rhombohedral Rb6Au2OF [R-3m] was studied in r²SCAN+rVV10, where its reflectivity for light of wavelength 450 nm equals 9 %, its reflectivity for light of wavelength 550 nm equals 6 %, its reflectivity for light of wavelength 633 nm equals 6 % and its reflectivity for light of wavelength 650 nm equals 6 %.
CePd2Ga3 [P6/mmm] was studied in r2SCAN, where its reflectivity for light of wavelength 450 nm equals 44 %, its reflectivity for light of wavelength 550 nm equals 49 %, its reflectivity for light of wavelength 633 nm equals 58 % and its reflectivity for light of wavelength 650 nm equals 59 %.
orthorhombic Zr2GaGe3 [Amm2] was studied in r2SCAN, where its reflectivity for light of wavelength 450 nm equals 54 %, its reflectivity for light of wavelength 550 nm equals 55 %, its reflectivity for light of wavelength 633 nm equals 52 % and its reflectivity for light of wavelength 650 nm equals 52 %.
orthorhombic Ca6Mg5Al [Immm] was studied in r2SCAN, where its reflectivity for light of wavelength 450 nm equals 58 %, its reflectivity for light of wavelength 550 nm equals 61 %, its reflectivity for light of wavelength 633 nm equals 58 % and its reflectivity for light of wavelength 650 nm equals 58 %.
orthorhombic Sb3Te [Pmm2] was studied in r²SCAN+rVV10, where its reflectivity for light of wavelength 450 nm equals 85 %, its reflectivity for light of wavelength 550 nm equals 84 %, its reflectivity for light of wavelength 633 nm equals 84 % and its reflectivity for light of wavelength 650 nm equals 85 %.
tetragonal Ta2MoGa [P4/mmm] was studied in r2SCAN, where its reflectivity for light of wavelength 450 nm equals 56 %, its reflectivity for light of wavelength 550 nm equals 54 %, its reflectivity for light of wavelength 633 nm equals 55 % and its reflectivity for light of wavelength 650 nm equals 56 %.
Within r2SCAN, orthorhombic Hf2ZrCu4Si4 [Immm] is found to have a reflectivity for light of wavelength 450 nm of 53 %, a reflectivity for light of wavelength 550 nm of 50 %, a reflectivity for light of wavelength 633 nm of 48 % and a reflectivity for light of wavelength 650 nm of 47 %.
Within r2SCAN, monoclinic Ra5HO4 [C2/m] is found to have a reflectivity for light of wavelength 450 nm of 9 %, a reflectivity for light of wavelength 550 nm of 6 %, a reflectivity for light of wavelength 633 nm of 3 % and a reflectivity for light of wavelength 650 nm of 2 %.
Within r2SCAN, Ca2MgCu3Sn4 [P-4m2] is found to have a reflectivity for light of wavelength 450 nm of 47 %, a reflectivity for light of wavelength 550 nm of 47 %, a reflectivity for light of wavelength 633 nm of 50 % and a reflectivity for light of wavelength 650 nm of 51 %.
tetragonal Y5Ag2Bi [I4/mcm] was studied in r2SCAN, where its reflectivity for light of wavelength 450 nm equals 36 %, its reflectivity for light of wavelength 550 nm equals 43 %, its reflectivity for light of wavelength 633 nm equals 51 % and its reflectivity for light of wavelength 650 nm equals 52 %.
Na2NiH5 [P4/mmm] was studied in r2SCAN, where its reflectivity for light of wavelength 450 nm equals 33 %, its reflectivity for light of wavelength 550 nm equals 34 %, its reflectivity for light of wavelength 633 nm equals 36 % and its reflectivity for light of wavelength 650 nm equals 36 %.
Within r2SCAN, tetragonal Mg4Pd15Sb [P4/mmm] is found to have a reflectivity for light of wavelength 450 nm of 61 %, a reflectivity for light of wavelength 550 nm of 60 %, a reflectivity for light of wavelength 633 nm of 61 % and a reflectivity for light of wavelength 650 nm of 61 %.
Within r2SCAN, SmCuSi [P63/mmc] is found to have a reflectivity for light of wavelength 450 nm of 29 %, a reflectivity for light of wavelength 550 nm of 36 %, a reflectivity for light of wavelength 633 nm of 56 % and a reflectivity for light of wavelength 650 nm of 57 %.
tetragonal TiPd5Cu4 [P4/mmm] was studied in r2SCAN, where its reflectivity for light of wavelength 450 nm equals 54 %, its reflectivity for light of wavelength 550 nm equals 61 %, its reflectivity for light of wavelength 633 nm equals 65 % and its reflectivity for light of wavelength 650 nm equals 65 %.
Within r2SCAN, CaNi4Sn [F-43m] is found to have a reflectivity for light of wavelength 450 nm of 46 %, a reflectivity for light of wavelength 550 nm of 46 %, a reflectivity for light of wavelength 633 nm of 50 % and a reflectivity for light of wavelength 650 nm of 54 %.
Within r2SCAN, SrLaAg10 [Pmmm] is found to have a reflectivity for light of wavelength 450 nm of 62 %, a reflectivity for light of wavelength 550 nm of 72 %, a reflectivity for light of wavelength 633 nm of 72 % and a reflectivity for light of wavelength 650 nm of 73 %.